First-principles data

1. NOVY [P4/mmm]: PBEsol (remark: doubtful: the gap is so narrow that the bands may be inverted) electron band mass 1.03 m0
2. AgGaOS [Pc], P1 order with 50% unlike pairs: r2SCAN+D4 electron band mass 0.19 m0